DFT results

crystal, symmetry, system, functional, result
ZrAs, Fm-3m, "(100) surface, slab: large", r2SCAN, DFT-r2SCAN adsorption energy of atomic hydrogen 0.18 eV
NiIr2Zn2Ge2, P4/mmm, "(001) surface, slab: large", r2SCAN, DFT-r2SCAN adsorption energy of atomic hydrogen -0.63 eV; adsorption energy of CO calculated with the r²SCAN functional -0.76 eV; atomic hydrogen adsorption energy minus CO adsorption energy from the r²SCAN meta-GGA 0.13 eV
Zn5Ga16Sn3Sb24, P2, "(001) surface, slab: large", r2SCAN, DFT-r2SCAN adsorption energy of atomic hydrogen 0.01 eV; DFT-r2SCAN adsorption energy of atomic oxygen 0.59 eV; r²SCAN adsorption energy difference ΔE_H* − ΔE_O* -0.58 eV
Mg3Zr4N7, R3m, (0001) surface, r2SCAN, DFT-r2SCAN adsorption energy of atomic hydrogen -0.71 eV
Ni2CuZn4, I4/mmm, "(001) surface, slab: large", r2SCAN, DFT-r2SCAN adsorption energy of atomic hydrogen 0.19 eV; DFT-r2SCAN adsorption energy of atomic sulfur -1.37 eV; r²SCAN adsorption energy difference ΔE_H* − ΔE_S* 1.56 eV
Pd4AsSe7, P2_1, "(010) surface, slab: large", r2SCAN, DFT-r2SCAN adsorption energy of atomic hydrogen -0.23 eV; DFT-r2SCAN adsorption energy of atomic sulfur 0.30 eV; r²SCAN adsorption energy difference ΔE_H* − ΔE_S* -0.54 eV
CrSn3Ge3Te7, R3, "(3-2-12) surface, slab: large", r2SCAN, DFT-r2SCAN adsorption energy of atomic hydrogen 0.35 eV; adsorption energy of CO calculated with the r²SCAN functional -0.74 eV; atomic hydrogen adsorption energy minus CO adsorption energy from the r²SCAN meta-GGA 1.09 eV
Ni4ZnGa3, Im-3m, "(110) surface, slab: large", r2SCAN, DFT-r2SCAN adsorption energy of atomic hydrogen -0.47 eV; adsorption energy of CH3 calculated with the r²SCAN functional 0.83 eV; atomic hydrogen adsorption energy minus CH3 adsorption energy from the r²SCAN meta-GGA -1.30 eV
Ti3AlGeSi4, I4_1/amd, "(1118) surface, slab: large", r2SCAN, DFT-r2SCAN adsorption energy of atomic hydrogen -0.36 eV
CuPd6PtS8, P-4, "(100) surface, slab: large", r2SCAN, DFT-r2SCAN adsorption energy of atomic hydrogen -0.26 eV; DFT-r2SCAN adsorption energy of atomic sulfur 0.35 eV; r²SCAN adsorption energy difference ΔE_H* − ΔE_S* -0.62 eV
Cu2TeBr, R3m, "(01-18) surface, slab: large", r2SCAN, DFT-r2SCAN adsorption energy of atomic hydrogen -0.08 eV; adsorption energy of CO calculated with the r²SCAN functional -0.63 eV; atomic hydrogen adsorption energy minus CO adsorption energy from the r²SCAN meta-GGA 0.55 eV
PtIn, C2/m, (31-3) surface, r2SCAN, DFT-r2SCAN adsorption energy of atomic hydrogen -0.49 eV; DFT-r2SCAN adsorption energy of atomic sulfur -1.16 eV; r²SCAN adsorption energy difference ΔE_H* − ΔE_S* 0.67 eV
Ag13Cu4Te3I15, Pmm2, "(010) surface, slab: large", r2SCAN, DFT-r2SCAN adsorption energy of atomic hydrogen -0.18 eV; adsorption energy of CO calculated with the r²SCAN functional -0.78 eV; atomic hydrogen adsorption energy minus CO adsorption energy from the r²SCAN meta-GGA 0.60 eV
Pd3Hg7, P2_1/m, "(001) surface, slab: large", r2SCAN, DFT-r2SCAN adsorption energy of atomic hydrogen 0.12 eV
Mo2CoB2, Immm, (211) surface, r2SCAN, DFT-r2SCAN adsorption energy of atomic hydrogen -0.84 eV; DFT-r2SCAN adsorption energy of atomic nitrogen -1.26 eV; r²SCAN adsorption energy difference ΔE_H* − ΔE_N* 0.42 eV
Ti4C3N, R-3m, (01-18) surface, r2SCAN, DFT-r2SCAN adsorption energy of atomic hydrogen -0.34 eV
UBC, P2_12_12_1, (100) surface, r2SCAN, DFT-r2SCAN adsorption energy of atomic hydrogen -0.92 eV
NiAu2Pb6, P-62m, "(10-10) surface, slab: large", r2SCAN, DFT-r2SCAN adsorption energy of atomic hydrogen 0.09 eV; adsorption energy of CO calculated with the r²SCAN functional -0.67 eV; atomic hydrogen adsorption energy minus CO adsorption energy from the r²SCAN meta-GGA 0.77 eV
Nb3Cu2Tl2, P4/mmm, "(001) surface, slab: large", r2SCAN, DFT-r2SCAN adsorption energy of atomic hydrogen 0.34 eV
K2InCr2HfS8, C2/m, "(001) surface, slab: large", r2SCAN, DFT-r2SCAN adsorption energy of atomic hydrogen -0.47 eV; adsorption energy of OH calculated with the r²SCAN functional 0.46 eV; atomic hydrogen adsorption energy minus OH adsorption energy from the r²SCAN meta-GGA -0.92 eV
NbCu2Au15In2, C2/m, (32-1) surface, r2SCAN, DFT-r2SCAN adsorption energy of atomic hydrogen -0.27 eV
IrO2, Pa-3, (111) surface, r2SCAN, DFT-r2SCAN adsorption energy of atomic hydrogen -1.07 eV; adsorption energy of CO calculated with the r²SCAN functional -2.13 eV; atomic hydrogen adsorption energy minus CO adsorption energy from the r²SCAN meta-GGA 1.05 eV
Ni4RuAlTe2, I4/mmm, "(001) surface, slab: large", r2SCAN, DFT-r2SCAN adsorption energy of atomic hydrogen 0.08 eV; adsorption energy of OOH calculated with the r²SCAN functional 4.90 eV; atomic hydrogen adsorption energy minus OOH adsorption energy from the r²SCAN meta-GGA -4.82 eV
Cu9O2, Immm, "(001) surface, slab: large", r2SCAN, DFT-r2SCAN adsorption energy of atomic hydrogen -0.18 eV; DFT-r2SCAN adsorption energy of atomic oxygen 1.97 eV; r²SCAN adsorption energy difference ΔE_H* − ΔE_O* -2.15 eV